Simulation summary

| Formula | Symmetry | System | Method | Result | observed |
|---|---|---|---|---|---|
| NaGdO2 | I41/amd | - | GGA-PBE | lattice constant a 4.677 Å; lattice constant c 10.63 Å; density 6.061 g/cm³; mean distance to the nearest neighbour 2.342 Å; shortest distance from O to its first shell of neighbours 2.336 Å; longest distance from O to its first shell of neighbours 2.361 Å | a = 4.66, c = 10.53 Å (α-LiFeO2 type) |
| Al4Ba | I4/mmm | (001)-plane biaxial strain: +3% | SevenNet-l3i5 (machine-learned potential) | energy relative to the unstrained cell 7.856 meV/atom; mean in-plane stress, positive in tension 1.685 GPa | - |